Simulation summary

Formula & Space group & Case & Functional & Surface energy [J/m2] \\
\hline
Sc2SnTe4 & C2/m & (1 0 0) slab & r2SCAN+rVV10 & 0.3 \\
Mn2Pd5Cu & Cmmm & (0 0 1) slab & r2SCAN & 1.7 \\